Calculated properties

otherwise H-terminated Si(001)-2×1, band of the antisymmetric deformation of SiH3 bonded to Ge (2 modes per cell) at the reacting site after the step SiH4(g) → SiH3* + H* (at the two atoms of one dimer (bare Ge and bare Ge)), cell covering 2.4 square nanometres; PBEsol (remark: not checked against measurements; the product may have lower forms); infrared intensity per cell for polarization perpendicular to the surface 1.3 km/mol
α-cristobalite SiO2(101) with 4.9 single silanols per nm², band of the Hf-O stretch of OH bonded to Hf (mixed with the motion of the slab's own bonds; the highest in wavenumber of 3 such; one mode per cell) at the reacting site before the step Hf-O-H* + HfCl4 → Hf-O-HfCl3* + HCl (earlier: HfCl4 binds at O-H and loses Cl as HCl, then H2O replaces the grafted group's Cl with OH, releasing HCl (three times)), 1.6 nm² cell; rev-vdW-DF2 (remark: not checked against measurements; less sure, as it couples to atoms that were held); infrared intensity per cell for polarization perpendicular to the surface 7.9 km/mol
β-Si3N4(0001) (NH2: 6.0 nm⁻², NH: 6.0 nm⁻²), band of the bend of NH bonded to two Si (mixed with the antisymmetric Si-N stretch of NH bonded to two Si; one mode per cell) at the reacting site after the step N-H* + Hf(NEtMe)4 → N-Hf(NEtMe)3* + HNEtMe, cell covering 1.5 square nanometres; rev-vdW-DF2 (remark: not checked against measurements; the product may have lower forms); infrared intensity per cell for polarization perpendicular to the surface 18 km/mol
hydroxylated (-111) surface of monoclinic HfO2 with 2.3 terminal OH/nm² and 2.3 bridging OH/nm², band of the bend of OH bonded to Hf (one mode per cell) at the reacting site before the step O-H* + ZnEt2 → O-ZnEt* + C2H6, cell covering 1.3 square nanometres; PBEsol (remark: not checked against measurements); infrared intensity per cell for polarization perpendicular to the surface 19 km/mol
otherwise H-terminated Ge(110), band of the bend of GeH bonded to three Ge (2 modes per cell) at the reacting site before the step SiH4(g) → SiH3* + H* (at two bonded surface atoms (bare Ge and bare Ge)), cell covering 1.4 square nanometres; rev-vdW-DF2 (remark: not checked against measurements); infrared intensity per cell for polarization perpendicular to the surface 1.7 km/mol